Calculated properties

According to HSE, Rb4OsO4 (#12) has a ΔHf of -1.24 eV/atom.
According to MS-PBEl, Au6CdBi (#25) has a ΔHf of -0.04 eV/atom.
At the PET-MAD-S 1.6 (machine-learned potential) level, Al4NPSb2 (#160) shows a ΔHf of -0.25 eV/atom.
At the r2SCAN+D3(BJ) level, C10H7F2N3O (#2) (external pressure of 1.5 GPa) (remark: doubtful) shows a directionally averaged hole effective mass (harmonic mean) of 1.928 m0.